Simulation summary

[r²SCAN+rVV10] As2Cs2Sb in Fmmm: average Bader charge of Cs = 0.74 e, average Bader charge of Sb = -0.27 e, average Bader charge of As = -0.60 e
[r2SCAN] Pd3S4Sm in Pm-3n: average Bader charge of Sm = 1.99 e, average Bader charge of Pd = 0.30 e, average Bader charge of S = -0.72 e
[r²SCAN+rVV10] ramanite-(Cs) (CsB5O6(OH)4·2H2O): average Bader charge of Cs = 0.92 e, average Bader charge of H = 0.64 e, average Bader charge of B = 2.43 e, average Bader charge of O = -1.52 e
[r²SCAN+rVV10] C11H6ClO3P in P-1: average Bader charge of C = 0.17 e, average Bader charge of H = 0.08 e, average Bader charge of P = 2.10 e, average Bader charge of O = -1.31 e, average Bader charge of Cl = -0.56 e
[r2SCAN] La5NS4 in R-3m: average Bader charge of La = 1.61 e, average Bader charge of N = -1.87 e, average Bader charge of S = -1.54 e
[r2SCAN] FrCm(SO4)2 in P-3: average Bader charge of Fr = 0.95 e, Bader partial charge averaged over Cm sites = 2.32 e, average Bader charge of S = 4.10 e, average Bader charge of O = -1.43 e
[r2SCAN] AsSc6Se3 in P2_1/m: average Bader charge of Sc = 1.22 e, average Bader charge of As = -2.12 e, average Bader charge of Se = -1.73 e
[r2SCAN] MgTi5Co4 in P4/mmm: average Bader charge of Mg = 1.26 e, average Bader charge of Ti = 0.88 e, average Bader charge of Co = -1.41 e
[r2SCAN] Ba2Ga12Pt7 in P-6: average Bader charge of Ba = 1.26 e, average Bader charge of Pt = -1.28 e, average Bader charge of Ga = 0.53 e
[r²SCAN+rVV10] AgCl4Rb2Tl in Cmcm: average Bader charge of Rb = 0.84 e, average Bader charge of Tl = 0.77 e, average Bader charge of Ag = 0.53 e, average Bader charge of Cl = -0.75 e
[r2SCAN] Na2CaZrSi2O7F2 in P21/c: average Bader charge of Na = 0.90 e, average Bader charge of Ca = 1.65 e, average Bader charge of Zr = 2.79 e, average Bader charge of Si = 3.32 e, average Bader charge of O = -1.60 e, average Bader charge of F = -0.84 e
[r2SCAN] Ti2PbC in P63/mmc: average Bader charge of Ti = 1.49 e, average Bader charge of Pb = -0.82 e, average Bader charge of C = -2.16 e